trigonal selenium [P3221, #154], substitutional bismuth, doped at 1 in 27, biaxially strained by +1.6% in the (0001) plane
functional: hybrid DFT (HSE06)
remark: doubtful
total magnetization of the cell: 1 Bohr magnetons

HfZrSi2O8 [I-4m2, #119], neutral missing silicon atom (site 1 of 2), 36 atoms/cell
functional: DFT (LDA)
total magnetization of the cell: 4 Bohr magnetons
largest local spin magnetic moment μ_spin: 0.802 Bohr magnetons

SrPbTi2O6 (strontium lead titanium oxide) [P4mm, #99], bismuth substituting for titanium (site 2 of 2), 25% Bi substitution
functional: WC
remark: doubtful
total magnetization of the cell: 0.001 Bohr magnetons
largest local spin magnetic moment μ_spin: 0.000 Bohr magnetons

Lu2TaNbO8 (lutetium tantalum niobium oxide) [P2, #3], neutral missing lutetium atom (site 2 of 2), 24 atoms/cell
functional: DFT-PBEsol
remark: doubtful: the cell isn't fully relaxed
total magnetization of the cell: 3 Bohr magnetons
largest local spin magnetic moment μ_spin: 0.474 Bohr magnetons

MgZn2O3 (magnesium zinc oxide) [P63mc, #186], iron substituting for zinc (site 1 of 2), 1 in every 12 substituted
functional: DFT-PBEsol
remark: doubtful: the moment doesn't fit the electron count, so bands are partly filled on this k-mesh
total magnetization of the cell: 4.36 Bohr magnetons
largest local spin magnetic moment μ_spin: 3.621 Bohr magnetons

lanthanum zirconate [Fd-3m, #227], nitrogen substituting for oxygen (next to 4 La), 1 in every 28 substituted
functional: DFT-PBE
total magnetization of the cell: 0.999 Bohr magnetons
largest local spin magnetic moment μ_spin: 0.441 Bohr magnetons

In4AlP5 [Cm], Pb substituting for In (site 2 of 4), 1 in 12
functional: hybrid DFT (HSE06)
remark: doubtful
total magnetization of the cell: 0.500 Bohr magnetons
largest local spin magnetic moment μ_spin: 0.049 Bohr magnetons

tantalum pentoxide [Cmmm, #65], fluorine substituting for oxygen (site 2 of 3), 20% F substitution
functional: DFT-PBE
remark: doubtful: the moment doesn't fit the electron count, so bands are partly filled on this k-mesh
total magnetization of the cell: 0.877 Bohr magnetons
largest local spin magnetic moment μ_spin: 0.528 Bohr magnetons

InGaSe2 (indium gallium selenide) [P-3m1, #164], lead substituting for indium, 1 in every 8 substituted
functional: DFT (LDA)
remark: doubtful
total magnetization of the cell: 0.493 Bohr magnetons
largest local spin magnetic moment μ_spin: 0.076 Bohr magnetons

Ga6AsSb5 [P3m1, #156], neutral arsenic antisite on the gallium site (site 1 of 6), 36 atoms/cell
functional: DFT (LDA)
remark: doubtful
total magnetization of the cell: 0.140 Bohr magnetons
largest local spin magnetic moment μ_spin: 0.014 Bohr magnetons

BaSrTiSnO6 [I-4, #82], antimony substituting for titanium, 1 in every 4 substituted
functional: DFT-PBEsol
remark: doubtful: the moment doesn't fit the electron count, so bands are partly filled on this k-mesh
total magnetization of the cell: 0.759 Bohr magnetons
largest local spin magnetic moment μ_spin: 0.153 Bohr magnetons

GaAlBAs3 [P3m1, #156], neutral missing gallium atom, 24 atoms/cell
functional: SCAN
remark: doubtful
total magnetization of the cell: 1.037 Bohr magnetons

Ge3Si3N8 [Imm2], B substituting for Ge (6-fold site), 1 in 6
functional: PBE0
total magnetization of the cell: 1 Bohr magnetons
largest local spin magnetic moment μ_spin: 0.223 Bohr magnetons

LaSc2RuO6 [R3], Sn substituting for Ru, 1 in 4
functional: DFT (r2SCAN)
total magnetization of the cell: 2 Bohr magnetons
largest local spin magnetic moment μ_spin: 0.425 Bohr magnetons

HgZnSeSO8 [Pm], F substituting for O (site 2 of 6), 1 in 16
functional: DFT-PBEsol
total magnetization of the cell: 0.926 Bohr magnetons
largest local spin magnetic moment μ_spin: 0.175 Bohr magnetons

GaAl5P3As3 [P3m1, #156], sulfur substituting for phosphorus (site 1 of 3), 1 in every 9 substituted
functional: DFT (r2SCAN)
remark: doubtful
total magnetization of the cell: 0.499 Bohr magnetons
largest local spin magnetic moment μ_spin: 0.016 Bohr magnetons

CaFCl [P4/nmm, #129], oxygen substituting for fluorine, 12.5% O-doped, under +0.75% (001) epitaxial strain
functional: DFT (LDA)
total magnetization of the cell: 0.999 Bohr magnetons
largest local spin magnetic moment μ_spin: 0.466 Bohr magnetons

D03 Mg3La, neodymium substituting for lanthanum, 1 in every 8 substituted
functional: DFT-PBEsol
total magnetization of the cell: 3.956 Bohr magnetons
largest local spin magnetic moment μ_spin: 3.265 Bohr magnetons

RuCo3GeSi3 [R3, #146], palladium substituting for ruthenium, 1 in every 4 substituted
functional: DFT (r2SCAN)
total magnetization of the cell: 5.695 Bohr magnetons
largest local spin magnetic moment μ_spin: 0.798 Bohr magnetons

sodium metasilicate [Cmc21, #36], neutral missing sodium atom, 36 atoms/cell
functional: DFT-PBEsol
remark: doubtful
total magnetization of the cell: 1 Bohr magnetons

titanium dioxide [Pnma, #62], nitrogen substituting for oxygen (2-fold site), 12.5% N substitution
functional: DFT (r2SCAN)
total magnetization of the cell: 1 Bohr magnetons
largest local spin magnetic moment μ_spin: 0.297 Bohr magnetons

β-silicon nitride, neutral missing nitrogen atom (site 2 of 2), 28 atoms/cell
functional: WC
remark: doubtful
total magnetization of the cell: 0.312 Bohr magnetons
largest local spin magnetic moment μ_spin: 0.088 Bohr magnetons

HfZrTi2O8 (hafnium zirconium titanium oxide) [Pm, #6], antimony substituting for titanium (site 2 of 2), 1 in every 4 substituted
functional: PBE+U
total magnetization of the cell: 1 Bohr magnetons
largest local spin magnetic moment μ_spin: 0.321 Bohr magnetons

LaFe4Sb12 (lanthanum iron antimonide) [Im-3, #204], ruthenium substituting for iron, 25% Ru substitution
functional: MS2
total magnetization of the cell: 0.987 Bohr magnetons
largest local spin magnetic moment μ_spin: 0.531 Bohr magnetons